First-principles data

According to RPA@r2SCAN, NiCaO2 (P4/mmm, tetragonal) has a formation energy of -2.03 eV per atom.